Computed values

PBEsol ΔSCF on r²SCAN+rVV10 geometries run on hydrogen-passivated Si(110) surface with one H per outermost Si atom, surface Si atom (bonded to 2 Si, and to 2 O of the adsorbate; 0.9 Å above the adsorbate-free surface's top heavy atom) beside intact adsorbed RuO4, surface concentration Γ = 0.80 nm⁻² (remark: its lab check passed, but had no case like this; at best metastable, as a reacted form is lower; a bond of the surface opens) finished: Si 2p3/2 binding energy (referenced to the vacuum level of the adsorbate-free surface, calibrated to one measured line) = 105.45 eV, EB(Si 2p3/2) − EB(substrate Si 2p3/2) = 1.42 eV